First-principles data

Within r²SCAN, ScGaN2 (R-3m) (+0.8% uniaxial strain along [11-20]) is found to have a lattice constant c of 14.86 Å, a density of 5.655 g/cm³, a mean distance to the nearest neighbour of 2.153 Å, a shortest distance from Ga to its first shell of neighbours of 2.134 Å, a longest distance from Ga to its first shell of neighbours of 2.171 Å and a mean transverse strain of -0.220 %.
Within HSE, Ba1 La1 O6 Ru1 Sr1 (R3, #146) (+3% uniaxial strain along [11-20]) (remark: not the ground state) is found to have a lattice constant c of 14.28 Å, a density of 6.112 g/cm³, a mean distance to the nearest neighbour of 2.124 Å, a shortest distance from Ru to its first shell of neighbours of 1.948 Å, a longest distance from Ru to its first shell of neighbours of 1.967 Å and a mean transverse strain of -1.038 %.